Calculated properties

Q: What does transition-state theory on rev-vdW-DF2//r2SCAN+rVV10 give for the reaction nPrCOOH → C4H7O* + O* + H* (in which further bonds part too; nPrCOOH = butanoic acid) on clean W(110) (1.13 nm² supercell, gas pressure 10 Pa) (remark: this method missed its lab check on sticking probabilities; with estimated vibrations)?
A: The log10 of the reaction probability per surface collision at 250 °C is 0.0.

Task: estimate the transition-state theory on optB88-vdW//r2SCAN+rVV10 result for the reaction SiH3(NiPr2) → SiH2(NiPr2)* + H* (SiH3(NiPr2) = (diisopropylamino)silane) at a full inhibitor layer of aniline (bound by aniline → C6H6N* + ½ H2; 1.9 per nm²), less one molecule per cell, on bare Ru(0001) (1.57 nm² cell, gas at 10 Pa) (remark: not checked against measurements; an upper limit; with estimated vibrations).
Answer: log10 of the reaction probability per surface collision at 250 °C 0.0

Q: What does transition-state theory on r2SCAN+rVV10 give for the reaction Mo(C6H6)2 → Mo(C6H6)* + C6H6 on amorphous HfO2 with 6.7 OH per nm² (1.19 nm² cell, gas at 10 Pa) (remark: this method missed its lab check on sticking probabilities; a lower path may exist; a structure isn't fully relaxed; one patch of a glass that a learned potential made; the saddle covers only part of the step; the saddle may be that of another motion)?
A: The log10 of the reaction probability per surface collision at 250 °C is -9.5.

Q: What does transition-state theory on rev-vdW-DF2//r2SCAN+rVV10 give for the reaction MoCl5 → MoCl4* + Cl* at a full inhibitor layer of trimethoxy(propyl)silane (bound by Si(nPr)(OMe)3 → SiC5H13O2* + CH2O* + ½ H2; 2.0 per nm²) on bare Mo(110) (1.54 nm² cell, gas at 10 Pa) (remark: not checked against measurements; an upper limit; the inhibitors move aside, over an unknown barrier; with estimated vibrations)?
A: The log10 of the reaction probability per surface collision at 400 °C is 0.0.